formula	system	functional	remark	O 1s XPS binding energy shift vs. the mean over O atoms in the defect-free film [eV]
amorphous InGaZnO₄ with a low mass density of 5.24 g cm⁻³	O atom (neighbours Ga at 1.86 Å (which has 4 O), Ga at 1.86 Å (4 O), In at 2.17 Å (5 O)), pristine structure from quench run 3	HSE06 ΔSCF on r²SCAN geometries	not checked against measurements; a learned potential made the glass	0.09